Ba6Nb5S17 [P1, No. 1] by r²SCAN+rVV10 → E_hull 24 meV atom⁻¹, atomization energy per atom 5.31 eV per atom, density 4.43 g cm⁻³